Calculated properties

## NbMoB (Cmcm, orthorhombic), (010) facet
r2SCAN results
surface energy: 3.46 J/m2